At the r²SCAN level, Cu5 Rh1 (space group C2/m) shows a mean atoms-in-molecules (AIM) basin volume for Rh of 15.5 Å³ and a mean atoms-in-molecules (AIM) basin volume for Cu of 11.2 Å³.
At the r2SCAN+rVV10 level, Ba2 K2 Se6 U1 (space group C2/m) shows a mean atomic volume of 35.5 Å³/atom.
According to r²SCAN, Ce2 Li3 Na1 Se6 (space group C2/m) has a hole effective mass along the c axis of 0.44 m0 and a b-axis hole effective mass of 5.2 m0.
According to r²SCAN, O6 Pt2 Sc1 (space group P-31m) has a density of states at the Fermi level of 0.48 per eV per atom.
At the r²SCAN level, Ba3 O9 Sc1 Ta2 (space group P-3m1) shows a N(E_F) including spin-orbit coupling of 0.22 per eV per atom.
At the r2SCAN+rVV10 level, C9H12N2O (space group P2_1) shows a b-axis hole effective mass of 2.6 m0.
According to r2SCAN+rVV10, Ce1 Rb1 Se4 (space group P4/nbm) has a hole eff. mass (ab plane) of 3.5 m0.
At the r²SCAN level, D022 HfAl3 shows a density of states at the Fermi level of 0.29 per eV per atom.